First-principles data

Q: What does r²SCAN+rVV10 give for C6Br4O6Ru2 [C2/m] (+3.6% shear strain between [100] and [010]) (remark: doubtful)?
A: The hole effective mass mh* harmonically averaged over directions is 5.176 m_0.